Compound & Space group & System & experiment & Functional & Remark & Magnetic moment [μB per atom] \\
\hline
Lu5Mn2C7 & Cmmm & - & - & DFT (PBE) & - & 0.00 \\
MnRuBr6 & C2/m & -2.4% biaxial strain in the (010) plane, other dimensions held & - & rev-vdW-DF2 & - & 0.66 \\
epsilon carbide (Fe$_3$C) & - & -2.25% biaxial strain parallel to (0001) & unstrained Fe3C (cementite, Pnma): saturation moment per atom = 1.2 μB (291 K, average per Fe atom at 18 C) & SCAN & - & 1.64 \\
C$_4$H$_{12}$Br$_4$FeAs & F-43m, #216 & at 1 gigapascals & - & rVV10 & - & 0.23 \\
Mn2CoInN & P4/mmm & +2% biaxial strain in the (001) plane & - & sX-LDA & - & 1.86 \\
MnFe8Ni3 & Pmmm & on the lattice of MnFe8Pd3 & - & WC & - & 2.23 \\
BaFeO6ScSr & #216 & on the lattice of BaSrScTiO6 & - & AM05 & - & 0.30 \\
HfFeBC & P4/nmm, #129 & - & - & hybrid DFT (HSE06) & not the ground state & 0.43 \\
RhNi$_3$Cu$_4$ & I4/mmm, #139 & - & - & DFT (PBEsol) & - & 0.18 \\
ferric phosphate & C2, #5 & - & - & PBEsol+SOC & - & 0.00 \\
ordered MnHgSe$_{0.5}$Te$_{1.5}$ & Cm, #8 & at the lattice parameters of Zn$_2$Hg$_2$SeTe$_3$ & - & DFT (PBEsol) & doubtful: it relaxed to a cell whose proportions differ from the given one's by over 8% & 1.22 \\
MnFe4 & C2/m & - & - & TM & - & 1.90 \\
FePd8 & I4/mmm & - & - & SOGGA & - & 0.63 \\
MnPt$_4$Cd$_3$ & Pmmm, #47 & at the lattice parameters of MnPt$_4$Zn$_3$ & - & DFT (r2SCAN) & - & 0.57 \\
Cr$_3$Au$_5$ & Cmmm, #65 & - & - & vdW-DF2 & not the ground state & 1.49 \\
SrCrO2 & P4/mmm & +1% biaxial strain in the (100) plane & - & DFT (r2SCAN) & - & 0.00 \\
VPtSe3Te & No. 8 & +3% biaxial strain in the (100) plane & - & rev-vdW-DF2 & - & 0.17 \\
VRhTe & F-43m, #216 & - & - & DFT (r2SCAN) & - & 0.67 \\
Nb3NiO8 & Cm & - & - & DFT (r2SCAN) & - & 0.17 \\
MnZnF$_4$ & P1, #1 & - & - & r2SCANh & not the ground state & 0.83 \\
Ca$_3$Ni$_2$O$_6$ & R-3c, #167 & - & - & DFT (PBEsol) & - & 0.18 \\
cobalt iodide & - & two-dimensional (2D) nanosheet & - & WC & - & 0.93 \\
Co$_2$Pt$_2$NiAl$_5$ & Amm2, #38 & under uniaxial strain of +2.4% in the [010] direction & - & DFT (PBEsol) & - & 0.02 \\
CoAgAu$_5$ & R3m, #160 & in the ferromagnetic phase & - & v2-sregTM & - & 0.26 \\
Cu$_2$MnGeS$_4$ & I-42m, #121 & (001) biaxial strain, ε$_∥$ = +2%, ε$_⊥$ = 0 & - & hybrid DFT (HSE06) & - & 0.62 \\
Mn$_3$Ga & P6$_3$/mmc, #194 & at 6 gigapascals & Mn3Ga (D022, I4/mmm) at ambient pressure: saturation moment per atom = 0.26 μB & rSCAN & not the ground state & 1.42 \\
Fe$_2$PtNi$_4$ & Imm2, #44 & - & - & BEEF-vdW & - & 1.18 \\
Y$_3$TiN & Pm-3m, #221 & - & - & DFT (LDA) & - & 0.27 \\
MgRhCo$_2$C & P4/mmm, #123 & - & - & DFT (r2SCAN) & - & 0.42 \\
Nd$_2$Rh$_2$Al & Immm, #71 & at 5 gigapascals & - & DFT (PBEsol) & - & 1.34 \\
Fe$_2$CoPd$_3$Ni$_2$ & R3m, #160 & at 3 gigapascals & - & DFT (PBEsol) & - & 1.19 \\
V$_3$Si$_2$C$_2$N$_3$ & R3m, #160 & - & - & DFT (PBEsol) & - & 0.04 \\